Simulation summary

CaSn3O4 (P-62c) by PBEsol -> electron effective mass m* 0.63 mₑ
BeZnSi2Sb2P2 (C2) by WC (remark: doubtful) -> electron effective mass m* 0.32 mₑ
Mg3BN3 (P4/mmm) by mBJ -> electron effective mass m* 0.37 mₑ
MgLaNO (Pmc21) by PBEsol -> electron effective mass m* 0.35 mₑ
Rb2LiAlCl6 (Fm-3m) by WC -> electron effective mass m* 0.50 mₑ
BeAg2SiS4 (I-4) by r2SCAN -> electron effective mass m* 0.26 mₑ
Ag2HgSiSeTe3 (Cm) by r2SCAN -> electron effective mass m* 0.11 mₑ
Pb3CdSTe3 (R3m) by PBEsol -> electron effective mass m* 0.15 mₑ
Cu5AuAs2 (I4/mmm) by PBEsol -> electron effective mass m* 0.32 mₑ
Cs2SnCd2Te4 (C2/m) by PBEsol (remark: doubtful) -> electron effective mass m* 0.33 mₑ
AuHg2AlS4 (I-42m) by r2SCAN (remark: doubtful: the gap is so narrow that the bands may be inverted) -> electron effective mass m* 0.08 mₑ
Sc2HfO5 (C2/c) by PBEsol (remark: doubtful) -> electron effective mass m* 1.67 mₑ
Ag2ZnBr4 (I-4) by HISS+SOC -> electron effective mass m* 0.32 mₑ
Pt4SeS3 (I-42m) by r2SCAN -> electron effective mass m* 0.95 mₑ
magnesite (MgCO3) by GLLB-SC -> electron effective mass m* 1.86 mₑ
Ag3AuTe2 (R32) by PBEsol (remark: doubtful) -> electron effective mass m* 0.25 mₑ
Sn2Zn2S2TeSe (Pm) by rev-vdW-DF2 -> electron effective mass m* 0.27 mₑ
Mg4S2SeTe (Pm) by PBEsol -> electron effective mass m* 0.22 mₑ
Na2Al2Po3Te (Fmm2) by r2SCAN -> electron effective mass m* 0.28 mₑ
AuAlSe2 (I-42d) by TASK -> electron effective mass m* 0.15 mₑ
SrPbO2 (Pmc21) by HSE06 -> electron effective mass m* 0.35 mₑ
SnGeSi4 (P3m1) by r2SCAN -> electron effective mass m* 0.28 mₑ
SrYScTe4 (P2/m) by GAM -> electron effective mass m* 0.47 mₑ
Cs3RbNa2P2 (P3m1) by PBEsol -> electron effective mass m* 0.16 mₑ
Ag3NbSe3Te (R3m) by r2SCAN -> electron effective mass m* 1.18 mₑ
LiCd2GaS4 (I-42m) by r2SCAN -> electron effective mass m* 0.23 mₑ
CaThI2Br4 (C2) by TASK (remark: doubtful) -> electron effective mass m* 9.15 mₑ
Sr2ScSbO6 (C2/m) by optB88-vdW -> electron effective mass m* 0.58 mₑ
Ca4AsS2Cl (I4/mmm) by PBEsol (remark: doubtful) -> electron effective mass m* 0.40 mₑ
NaLuP2O6 (R3) by GAM -> electron effective mass m* 1.11 mₑ
K2TlPO4 (I-42m) by mBJ -> electron effective mass m* 1.44 mₑ
CsK2AgO2 (I4/mmm) by PBEsol -> electron effective mass m* 0.82 mₑ